NiAl(110) at a terrace Cl density of 1.1 per nm², etch step *NiCl + *Cl → NiCl2(g) (the Ni is an adatom, and takes Cl from the terrace), 0.92 nm² surface cell / r2SCAN+rVV10 (remark: the saddle may be that of another motion) / ΔE_ZPE for the activation barrier -0.01 eV
the reaction Si2H6* → 2 SiH3* on Si-terminated hexagonal MoSi2(10-11) / RPBE//rev-vdW-DF2 (remark: the saddle is mainly another motion than the bond's breaking) / transition-state energy referenced to the vapor-phase reactant 1.30 eV
splitting of the silicon model compound Si(OH)₃-SiH₃ at the Si-Si bond by the F⁻ anion in water, associative pathway, 3 additional explicit waters, etchant concentration 1 mol/L / ωB97M-V/C-PCM//B3LYP-D4 (remark: this method missed its lab check) / ΔG_PC relative to isolated reactants (T = 25 °C) -88.4 kJ mol⁻¹
polar α-In₂Se₃-type monolayer Ga₂Te₃ covered with a monolayer of InSe, 1×1 InSe on the octahedral side of a 1×1 polar layer, the latter strained to match with its dipole pointing away from the interface / rev-vdW-DF2 (remark: not checked against measurements; rough, as the gap is nearly or fully closed) / VBM relative to the vacuum level above -5.112 eV / CBM energy referenced to the top-surface vacuum level -5.104 eV
cubic Cu (copper) (space group Fm3̄m), Cl–vacancy complex, Cl coordination: 12 Cu, incl. E_f(vacancy), Cl source: HCl, H₂ released / RPBE on rescaled r2SCAN geometries (remark: not checked against measurements) / E_sol (no ZPE) 2.69 eV / ZPE-corrected solution energy (ZPE from r2SCAN) 2.66 eV
otherwise hydrogen-terminated Si(001) 2x1 surface whose outermost substrate layer is Ge, reaction SiHCl* → Si* + HCl(g) (elimination from an adsorbed fragment; the group's Cl leaves with one of its own H atoms) bridging neighbouring atoms of two dimers in one row (Ge and Ge), 2.36 nm² surface cell / rev-vdW-DF2//r2SCAN+rVV10 (remark: not checked against measurements) / reaction energy with products at infinite separation 1.83 eV / energy of reaction to the adsorbed products (desorption not included) 1.66 eV / desorption energy of the gaseous product 0.17 eV
gas-phase reaction Zr(MeCp)2Me(OMe) + H2O → Zr(MeCp)Me(OH)(OMe) + MeCpH / ωB97M(2)//PBE0-D3(BJ) (remark: not checked against measurements) / reaction enthalpy change, ΔH_rxn (298 K) 33.8 kJ mol⁻¹
amorphous In-Ga-Zn oxide (In:Ga:Zn = 5:1:3), In atom (with a share of the trapped electrons; neighbours O at 2.08, 2.10 and 2.20 Å; nearest metal Zn at 2.64 Å; 3.13 Å from the defect) at interstitial H (charge -1; as a hydroxyl; nearest metals Ga at 2.4 Å, Ga at 2.5 Å, In at 2.6 Å, Zn at 3.0 Å and In at 3.1 Å) / LAK on r2SCAN geometries (remark: such values missed their lab check, which had only other elements; a learned potential made the glass; it may ionize in a larger cell; metals trap two of the electrons, and in HSE06 such forms are almost never as stable as charge +1; includes a lasting rearrangement of the glass) / C_Q(¹¹⁵In) 250 MHz / EFG tensor asymmetry 0.67
hexagonal GaN (gallium nitride) (space group P6₃mc), Ga recoil, wurtzite phase, primary knock-on atom with 4 N nearest neighbors, 192-atom simulation cell, T = 0 K, initial velocity ~3° from antiparallel to the vector to one of them, 67° from the vector to a nearest neighbor and 72° from the c-axis, aimed 1.3 Å wide of the Ga atom 4.3 Å ahead, one 24.8 eV recoil event / RPBE on r2SCAN geometries (remark: not checked against measurements) / stored energy of the relaxed damage 11.42 eV
amorphous In-Ga-Zn oxide (In:Ga:Zn = 1:4:1), In atom (neighbours O at 2.03, 2.09, 2.10, 2.19 and 2.28 Å; nearest metal Zn at 3.12 Å; 4.41 Å from the defect) at an O vacancy holding two H (charge +1; as H2; the missing O was bonded to 3 Ga; nearest metals Ga at 1.9 Å, Ga at 2.4 Å, Ga at 2.8 Å, Ga at 3.0 Å and Ga at 3.2 Å) / HSE06 on r2SCAN geometries (remark: not checked against measurements; a learned potential made the glass; this method's Ga and In couplings were 30 to 70% too small in two measured radicals; the isotropic part lacks core polarization; this form is never the stable one in HSE06) / isotropic hyperfine parameter a for In-115 85.0 MHz / ¹¹⁵In hyperfine interaction along the principal axis of weakest coupling 82.0 MHz / principal ¹¹⁵In hyperfine coupling constant of intermediate magnitude 83.0 MHz / largest-magnitude eigenvalue of the In-115 hyperfine matrix 91.0 MHz
amorphous In-Ga-Zn oxide (In:Ga:Zn = 10:1:1), In atom (bonded to 6 O at 2.04 to 2.52 Å), defect-free, quenched sample 3 / r2SCAN (remark: such values missed their lab check, which had only other elements; a learned potential made the glass) / C_Q(¹¹⁵In) -339 MHz / EFG tensor asymmetry 0.51
amorphous In-Ga mixed oxide with a molar In-to-Ga ratio of 1:1, In atom (with a share of the trapped electrons; neighbours O at 2.02, 2.16, 2.38 and 2.53 Å; nearest metal In at 2.94 Å; 1.75 Å from the defect) at an O vacancy (charge 0; the missing O was bonded to 4 In; nearest metals In at 1.7 Å, In at 2.1 Å, In at 2.5 Å, In at 2.6 Å and Ga at 3.8 Å) / r2SCAN (remark: a learned potential made the glass; includes a lasting rearrangement of the glass) / increase in s-electron count within the atomic sphere relative to the same atom without the defect 0.10
elementary step Ta(NH₂)F₄* → Ta(HF)(NH)F₃* on the N termination of ε-TaN(101̄1) / harmonic transition-state theory on rev-vdW-DF2 (remark: this method missed its lab check on barriers) / lg(k_fwd/s⁻¹) at 200 °C -2.6 / lg(k_fwd/s⁻¹) at 300 °C 0.3 / lg(k_fwd/s⁻¹) at 400 °C 2.3 / log10 of the reverse rate constant in s⁻¹ at 300 °C 6.1
substitutional B atom in the top layer of Ru(101̄0) / BEEF-vdW on rescaled rev-vdW-DF2 geometries (remark: the same calculation in rev-vdW-DF2 missed its lab check on pure metals) / reaction energy of B-for-Ru substitution by BH₃ gas, with 3/2 H₂(g) and solid Ru as by-products -1.04 eV / segregation energy E_seg with respect to the same type of site at a depth of 4.6 Å (negative if this site is favoured) -2.13 eV
Si(100)-(2×1) with two H per dimer, one on each dimer atom, reaction Si-H* + Hf(MeCp)2Me2 → Si-Hf(MeCp)2Me* + CH4 (Hf(MeCp)2Me2 = dimethylbis(methylcyclopentadienyl)hafnium), 1.18 nm² slab cell, gas phase at 10 Pa / transition-state theory on rev-vdW-DF2//r2SCAN+rVV10 (remark: this method missed its lab check on sticking probabilities; crowded by its periodic images) / log10 of the net turnover frequency in s⁻¹ at 150 °C, neglecting competing reactions -7.6 / log10 of the net turnover frequency in s⁻¹ at 250 °C, neglecting competing reactions -6.5 / log10 of the net turnover frequency in s⁻¹ at 350 °C, neglecting competing reactions -5.8 / log10 of the net turnover frequency in s⁻¹ at 450 °C, neglecting competing reactions -5.2
NO(a) → N(a) + O(a) dissociation step on the Ir(211) facet / harmonic transition-state theory on r2SCAN+rVV10//rev-vdW-DF2 (remark: the same calculation in rev-vdW-DF2 missed its lab check on barriers; a much lower path may exist; no saddle was found on the path) / lg(k_fwd/s⁻¹) at 200 °C 1.5 / lg(k_fwd/s⁻¹) at 300 °C 3.4 / lg(k_fwd/s⁻¹) at 400 °C 4.7 / log10 of the site-normalized backward rate constant in s⁻¹ at unit coverages, 300 °C -8.8
amorphous multicomponent oxide with In, Ga and Zn cations in a mole ratio of 1:3:6, O atom (neighbours Zn at 1.93 Å (which has 4 O), Zn at 1.95 Å (4 O), Zn at 2.01 Å (5 O), In at 2.45 Å (4 O); 3.71 Å from the defect) at an O vacancy holding one H (charge -1; as H on metal; the missing O was bonded to 1 In, 1 Ga and 2 Zn; nearest metals Ga at 1.9 Å, Zn at 2.0 Å, Zn at 2.3 Å, In at 2.9 Å and Zn at 3.5 Å) / LAK ΔSCF on r2SCAN geometries (remark: not checked against measurements; a learned potential made the glass; it may ionize in a larger cell; metals trap two of the electrons, and in HSE06 such forms are almost never as stable as charge +1; without the cell's charged background, about 0.2 eV higher per unit of positive charge) / O 1s core-level shift (CLS) from the mean O binding energy in the pristine film -1.10 eV
Q³ α-cristobalite SiO₂(101) surface (4.9 SiOH nm⁻²), band of the symmetric Si-O stretch of O bonded to two Si (mixed with the motion of the slab's own bonds; skeletal bend at Si bonded to C and three O; one mode per cell) at the reacting site after the step O-H* + SiPh(OMe)3 → O-SiPh(OMe)2* + MeOH, cell area 1.6 nm² / r2SCAN+rVV10 (remark: the product may have lower forms) / average length of the bonds undergoing the stretching vibration 1.613 angstrom / bond-projected interatomic force constant in Cartesian coordinates 26.7 eV/Å²
H interstitial in amorphous In-Zn-O (In:Zn = 5:1) / HISS (remark: a learned potential made the glass; leaves out levels buried in the valence band) / standard deviation across sites of the occupied Kohn–Sham hydrogen level, in the -1 charge state 0.18 eV
As dangling bond backed by one As atom, one Ga atom and one In atom near the Al₂O₃ interface with the As-terminated (001) face of In₀.₅Ga₀.₅As, 1.4 Å into the In0.5Ga0.5As from interface 2, the lower As-terminated (001) face of In0.5Ga0.5As against Al2O3, total charge 0, reaction: As• + NH3 → As-NH2 + H / HISS (remark: one path at one site in one model; the bonds that change differ from those named; the released atom ends up bonded, not free; the products have a lower arrangement; not checked against measurements) / reverse barrier 0.49 eV / total-energy change from initial to final state 0.51 eV
gaseous Ni(MeCp)(OH), name: hydroxo(methylcyclopentadienyl)nickel / ωB97M-V without VV10//ωB97X-D3(BJ) / electric dipole moment 2.20 D
monoclinic HfZrO₄ (HZO) (space group Pc), gold atom occupying a hafnium lattice site, polar orthorhombic phase, Hf and Zr in alternate (001) planes, charge -3, atom: Zr with 7 O at 2.04 to 2.31 Å and 1 Au at 2.84 Å, 2.8 Å from the defect / r2SCAN / ground-state partial charge on zirconium from Bader analysis 2.60 e / defect-induced change in the Bader charge on zirconium -0.07 e
an extra Ba atom in fluorosilicate glass (SiOF) with 7% F, charge +1, Fermi level at mid-gap, mean over cells' lowest sites / DD-PBE0 on r2SCAN geometries (remark: not checked against measurements; the glass is a bond-switching model) / E_sol vs. isolated Ba atom -3.38 eV
reaction Cu(Me-amd)* → Cu* + Me-amd* on Al-terminated θ-CuAl2(001), Me-amd: N,N'-dimethylacetamidinate / harmonic transition-state theory on RPBE//rev-vdW-DF2 (remark: no saddle, as the path falls straight to the products) / lg(k_fwd/s⁻¹) at 200 °C 5.7 / lg(k_fwd/s⁻¹) at 300 °C 6.8 / lg(k_fwd/s⁻¹) at 400 °C 7.5 / log10 γ at 300 °C, γ = reaction probability per gas-surface collision 0.0
gaseous tetrakis(dimethylamido)hafnium (Hf(NMe2)4), C atom (bonded to 3 H and N; one of 8 alike), isolated, in vacuum / r2SCAN ΔSCF on r2SCAN+rVV10 geometries (remark: its lab check passed, but lacked some of these elements) / E_B(C 1s) (E_vac = 0, calibrated to one experimental line) 290.85 eV / ΔE_B(C 1s) relative to C bound to 4 H in CH₄(g) 0.01 eV / initial-state part of BE(C 1s) − BE(1s of C bonded to 4 H in CH₄ gas) 0.89 eV / final-state relaxation contribution to the C 1s chemical shift from carbon bonded to 4 hydrogen atoms in the free CH₄ molecule -0.88 eV
Te-alloyed polar Pca2₁ ZrO₂ with Te on 6.25% of cation sites, zero stress, one Zr₃₀Te₂O₆₄ special quasirandom structure (SQS) / HSE06 / mean strain-clamped static permittivity, electronic plus ionic 25.2 / static dielectric constant along the long a axis at fixed strain 22.4 / κ along b (static, fixed strain) 27.4 / static relative permittivity ε_r along the polar c-axis at constant strain 25.9
tetragonal (P4mm) PbZr₀.₅Ti₀.₅O₃(001) sandwiched between IrO₂-terminated SrIrO₃(001) electrodes under short-circuit conditions, 17 cation planes thick, ending in PbO, ordered alloy, cubic perovskite SrIrO3 strained to fit the film, abrupt single-domain model / r2SCAN+rVV10 (remark: not checked against measurements; sensitive to spin) / D at the film center 74.4 μC cm⁻²
β-Si3N4 (space group P63/m), interstitial O, neutral / r2SCAN / on-site force constant of O along the softest direction 5.8 eV/Å² / middle eigenvalue of the on-site force-constant matrix of O 14.0 eV/Å² / O self-force constant along the stiffest principal axis 24.2 eV/Å²
the gas-phase reaction WCl5 + Si(NH2)(OSiH3)3 → W(NH2)Cl4 + SiCl(OSiH3)3, second reactant: a molecular model of an amino group on oxide; surface modeled: silicon oxynitride / ωB97X-D3(BJ) / internuclear separation of the reacting W–Cl bond in the first reactant 2.30 angstrom / Mayer bond order (MBO) of the reactive W–Cl bond in the first reactant 1.10 / q(W) (Hirshfeld, reactant 1) 0.51 e / reacting Si-N bond distance in reactant 2 1.70 angstrom / Si–N Mayer bond order in the second reactant (reacting bond) 1.31 / Hirshfeld partial charge on Si at the reaction site of the second reactant 0.58 e
bixbyite indium oxide (space group Ia3̄), platinum atom occupying an indium lattice site, In site with S₆ symmetry, charge state +1, free-carrier scattering neglected, defect concentration 1 × 10²⁰ cm⁻³ / r2SCAN + T-matrix and Boltzmann transport (remark: this method missed its lab check on dopants that give free carriers; the defect's scattering is probably a little low) / κ_lat(200 K) 21.0 W/m-K / κ_lat(400 K) 9.25 W/m-K / κ_lat(600 K) 6.18 W/m-K
gas-phase dissociation SbMe2(iPr)⁺ → SbMe(iPr)⁺ + CH3 / ωB97M-V//ωB97X-D3(BJ) (remark: not checked against measurements) / 0 K dissociation energy 2.09 eV
polar orthorhombic (Pca21) HfO2 with Gd on 6.25% of the cation sites and compensating vacancies on 1.56% of the O sites, (001) film at -3% biaxial strain, one quasi-random Hf30Gd2O63 cell, single domain, axis 1 the long one and 3 along the polarization as counted from fluorite / r2SCAN+rVV10 (remark: not checked against measurements; functionals disagree widely) / effective thin-film piezoelectric coefficient d33,f (substrate-clamped, along the surface normal) -1.72 pm/V